Simulation summary

At the HSE level, a substitutional phosphorus impurity at the silicon site neighboring a hydrogen interstitial in alpha-quartz SiO₂ (space group #154) (net spin 0 μB at charge +2 and 1 μB at charge +1) (remark: it has rearranged away from the named sites; one charge is never the lowest (negative U); the pair isn't bound at some charges; one vibration describes it poorly; from an extrapolated curve; such values missed their lab check) shows a Huang–Rhys factor for lattice relaxation after the charge-state change +2 → +1, evaluated in charge state +1 of 110.
According to HISS, an arsenic monovacancy neighboring a hydrogen interstitial in zinc-blende GaAs (net spin 1 μB at charge -1 and 0 μB at charge -2) (remark: one charge is never the lowest (negative U); the same atoms are lower as another defect; one vibration describes it poorly; from an extrapolated curve; such values missed their lab check) has a Huang–Rhys factor for lattice relaxation after the charge-state change -2 → -1, evaluated in charge state -1 of 55.
According to HISS, Al on Si's site next to interstitial H in β-Si3N4 (space group P63/m) (net spin 0 μB at charge 0 and 1 μB at charge -1, in a metastable form at charge 0) (remark: a lower electronic state was found; one charge is never the lowest (negative U); one vibration describes it poorly; from an extrapolated curve; such values missed their lab check) has a Huang–Rhys factor for lattice relaxation after the charge-state change 0 → -1, evaluated in charge state -1 of 41.
According to HISS, a substitutional palladium impurity at the zirconium site in monoclinic ZrO₂ (space group #14) (net spin 1 μB at charge -3 and 0 μB at charge -4) (remark: it has rearranged away from the named sites; a lower electronic state was found; one vibration describes it poorly; such values missed their lab check) has a Huang–Rhys factor for lattice relaxation after the charge-state change -4 → -3, evaluated in charge state -3 of 89, a 1D effective phonon energy ħΩ, charge -3, -3/-4 CCD of 20 meV, a Huang–Rhys factor for lattice relaxation after the charge-state change -3 → -4, evaluated in charge state -4 of 76 and a 1D effective phonon energy ħΩ, charge -4, -3/-4 CCD of 22 meV.
According to r²SCAN, a substitutional boron impurity at the magnesium site in rock-salt MgO (net spin 1 μB at charge 0 and 0 μB at charge -1) (remark: one vibration describes it poorly; such values missed their lab check) has a Huang–Rhys factor for lattice relaxation after the charge-state change -1 → 0, evaluated in charge state 0 of 35, a 1D effective phonon energy ħΩ, charge 0, 0/-1 CCD of 73 meV, a 1D effective phonon energy ħΩ, charge -1, 0/-1 CCD of 48 meV and a FWHM at 0 K of the luminescence from hole capture by a centre of charge -1 of 0.56 eV.
According to HISS, a zinc monovacancy in zinc-blende ZnS (space group #216) (net spin 0 μB at charge 0 and 1 μB at charge -1) (remark: one charge is never the lowest (negative U); one vibration describes it poorly; from an extrapolated curve; such values missed their lab check) has a Huang–Rhys factor for lattice relaxation after the charge-state change -1 → 0, evaluated in charge state 0 of 42.
According to DD-r²SCAN, a substitutional fluorine impurity at the oxygen site in orthorhombic N2 O1 Si2 (space group #36) (net spin 1 μB at charge 0 and 0 μB at charge -1, in a metastable form at charge 0) (remark: one charge is never the lowest (negative U); it has rearranged away from the named sites; one vibration describes it poorly; such values missed their lab check) has a Huang–Rhys factor for lattice relaxation after the charge-state change -1 → 0, evaluated in charge state 0 of 95, a 1D effective phonon energy ħΩ, charge 0, 0/-1 CCD of 23 meV, a Huang–Rhys factor for lattice relaxation after the charge-state change 0 → -1, evaluated in charge state -1 of 79, a 1D effective phonon energy ħΩ, charge -1, 0/-1 CCD of 40 meV and a FWHM at 0 K of the luminescence from hole capture by a centre of charge -1 of 0.61 eV.